DFT results

Compound & Space group & System & Functional & Remark & Formation energy E$_f$ [eV] & lab value \\
\hline
Ti$_5$NbRu$_6$ & I4/mmm, tetragonal & neutral titanium on the ruthenium site (next to 2 Nb and 6 Ti), 24-atom cell, from the pure elements & DFT-PBEsol & - & 1.02 & - \\
Ta$_2$NbIr & Fm$\bar{3}$m, cubic & neutral iridium on the niobium site, 32-atom cell, from the pure elements & rev-vdW-DF2 & doubtful: it includes the strain energy of another functional's geometry & 0.36 & - \\
hcp Li & - & neutral single vacancy, 48-atom cell, from the pure elements & DFT-PBE & - & 0.59 & Li (Im-3m): vacancy formation energy 0.48 eV (high end of differing experimental values) \\
ordered Ga$_{0.75}$Al$_{0.25}$Sb & R3m, rhombohedral & neutral vacant antimony site (site 3 of 4), 32-atom cell, from the pure elements & DFT (LDA) & - & 2.77 & - \\
Laves phase CsBi$_2$ & - & neutral vacant bismuth site, 24-atom cell, Cs-rich & WC & doubtful: it includes the strain energy of another functional's geometry & 0.30 & - \\
Pb2SSe & R-3m & neutral S vacancy, 28-atom cell, from the pure elements & DFT-PBEsol & doubtful & 1.75 & - \\
EuB$_6$ & Pm$\bar{3}$m, cubic & neutral vacant europium site, 28-atom cell, B-rich & MACE-MPA-0 (machine-learned potential) & - & 1.26 & - \\
FeAl$_2$O$_4$ & Fd$\bar{3}$m, cubic & neutral vacant oxygen site, 28-atom cell, from the pure elements & DFT-PBEsol & - & 5.92 & - \\
FeCo$_2$Ni & P3m1, trigonal & neutral vacant nickel site, 36-atom cell, from the pure elements & DFT-PBEsol & - & 2.04 & - \\
SnPbSSe & R3m, rhombohedral & neutral vacant tin site, 28-atom cell, from the pure elements & DFT (LDA) & doubtful: it includes the strain energy of another functional's geometry & 1.69 & - \\
SnSi$_{11}$ & R3, rhombohedral & neutral vacant silicon site (site 7 of 7), 24-atom cell, Si-rich & DFT-PBE & doubtful: it includes the strain energy of another functional's geometry & 3.32 & - \\
MgTaNbO6 & P-421m & neutral Mg-on-Ta antisite, 36-atom cell, from the pure elements & MACE-MPA-0 (machine-learned potential) & - & 7.48 & - \\
Li16Nb2N8O & R-3 & neutral Li vacancy (next to 6 Li, 3 N and 1 O), 27-atom cell, from the pure elements & DFT-PBE & - & 2.57 & - \\
Cs2AgBiF6 & Fm-3m & neutral H interstitial, 30-atom cell, from the pure elements & DFT-PBEsol & - & 1.49 & - \\
ordered Ge$_{0.75}$Si$_{0.25}$ & Cm, monoclinic & neutral vacant germanium site (site 8 of 9), 36-atom cell, Si-rich & r2SCAN+rVV10 & doubtful: it includes the strain energy of another functional's geometry & 3.25 & - \\
BN & - & neutral vacant nitrogen site in a sheet, 32-atom cell, N-rich & DFT-PBE & - & 7.75 & - \\
wurtzite InN & - & neutral vacant nitrogen site, 36-atom cell, In-rich & PET-OMat-S+D3(BJ) (machine-learned potential) & - & 1.16 & - \\
CdHgZnTe$_3$ & Imm2, orthorhombic & neutral tellurium self-interstitial, 30-atom cell, from the pure elements & DFT-PBE & - & 1.54 & - \\
ordered Hf$_{0.5}$Ti$_{0.5}$Si$_2$ & Amm2, orthorhombic & neutral vacant silicon site (site 2 of 4), 30-atom cell, from the pure elements & MACE-MPA-0 (machine-learned potential) & - & 0.97 & - \\
ordered WS$_{1.5}$Se$_{0.5}$ & P3m1, trigonal & neutral hydrogen interstitial, 24-atom cell, from the pure elements & MACE-MPA-0 (machine-learned potential) & doubtful: it includes the strain energy of another functional's geometry & 0.63 & - \\
tetragonal PbTiO$_3$ & - & neutral titanium self-interstitial, 30-atom cell, from the pure elements & DFT-PBE & doubtful: it includes the strain energy of another functional's geometry & 2.22 & - \\
InGa$_4$Al$_2$Sb$_7$ & P1, triclinic & neutral aluminum on the antimony site (site 5 of 7), 28-atom cell, from the pure elements & DFT-PBE & - & 1.61 & - \\
ordered PtS$_{0.5}$SeTe$_{0.5}$ & Cm, monoclinic & neutral tellurium on the platinum site (next to 1 S, 3 Se and 2 Te), 36-atom cell, from the pure elements & DFT-PBEsol & doubtful & 1.78 & - \\
cubic SrTiO3 & Pm-3m & neutral Sr vacancy, 40-atom cell, from the pure elements & DFT-PBEsol & - & 8.72 & - \\
HfPdBi & I4mm, tetragonal & neutral hafnium on the bismuth site, 27-atom cell, from the pure elements & PET-OMat-S (machine-learned potential) & - & -0.59 & - \\
NbCo$_2$ & Fd$\bar{3}$m, cubic & neutral vacant niobium site, 24-atom cell, Co-rich & DFT-PBE & doubtful: it includes the strain energy of another functional's geometry & 1.74 & - \\
Ga4AlAs5 & Cm & neutral As vacancy (site 3 of 5), 30-atom cell, from the pure elements & DFT-PBE & doubtful: it includes the strain energy of another functional's geometry & 3.08 & - \\
1T-HfS2 & P-3m1 & neutral Hf interstitial, 27-atom cell, Hf-rich & PBE+D3(BJ) & - & -1.40 & - \\
NbWAlC & P$\bar{6}$m2, hexagonal & neutral vacant tungsten site, 32-atom cell, from the pure elements & DFT (LDA) & doubtful: it includes the strain energy of another functional's geometry & 1.70 & - \\
β-Ge$_3$N$_4$ & - & neutral vacant germanium site, 28-atom cell, Ge-rich & rSCAN & doubtful: it includes the strain energy of another functional's geometry & 9.35 & - \\
RbLaRu$_2$O$_6$ & P4/mmm, tetragonal & neutral vacant oxygen site (site 3 of 3), 30-atom cell, from the pure elements & DFT-PBE & - & 3.71 & - \\
Mo$_3$GeSi$_5$ & Fmm2, orthorhombic & neutral vacant molybdenum site (next to 1 Ge and 9 Si), 27-atom cell, from the pure elements & AM05 & doubtful: it includes the strain energy of another functional's geometry & 4.06 & - \\